Crystal	Space group	System	Theory	Result
Ir2 V1 Zn1	P4/mmm	+2% biaxial strain in the (001) plane, other dimensions held	r²SCAN+rVV10	DOS near E_F (about ±0.2 eV) 0.747 states/eV per atom; ⟨v_F⟩ 4.737 10⁵ m/s
C2 Hf4 S1 Zn1	P-6m2	on the lattice of Hf4ZnN2S	DFT-PBEsol	DOS near E_F (about ±0.2 eV) 0.513 states/eV per atom
Ga1 Ir2 Ta1	I4/mmm	-	hybrid DFT (HSE06)	DOS near E_F (about ±0.2 eV) 0.084 states/eV per atom
Al1 Ca1 Mg1 Pt2	I-4m2	-	mBEEF	DOS near E_F (about ±0.2 eV) 0.387 states/eV per atom
Mo1 Pd3	P6_3/mmc	-	OFR2	DOS near E_F (about ±0.2 eV) 0.890 states/eV per atom
As2 Bi1 Y3	P-3m1	+1.6% biaxial strain in the (0001) plane, other dimensions held	r²SCAN+D3(BJ)-ATM	DOS near E_F (about ±0.2 eV) 0.146 states/eV per atom; E(ε) − E(0) 7.026 meV/atom; half-trace of the in-plane stress tensor (compression negative) 2.578 GPa
Ca1 Cu5	F-43m	on the lattice of LaCu5	SOGGA	DOS near E_F (about ±0.2 eV) 0.504 states/eV per atom
Ir1 Rh2	I4/mmm	-	DFT (r2SCAN)	DOS near E_F (about ±0.2 eV) 1.091 states/eV per atom; ⟨v_F⟩ 5.677 10⁵ m/s; orientationally averaged unscreened plasma frequency 9.393 eV; ħω_p,ab 9.668 eV; unscreened plasma frequency along c 8.815 eV; bulk resistivity × MFP, directional mean 3.933 10⁻¹⁶ Ω m²